Task: estimate the rev-vdW-DF2 result for solid Co(tmeda)(C3H9SSi)2 (C3H9SSi has SMILES C[Si](C)(C)[S-]) (molecular solid crystallizing in C2/c, primitive cell containing 6 formula units).
Answer: d_avg(Co–S) 2.223 Å, d_avg(Co–N) 2.113 Å, minimum intermolecular S–H distance 2.85 Å, shortest intermolecular H···H distance 2.17 Å and minimum intermolecular S–C distance 3.52 Å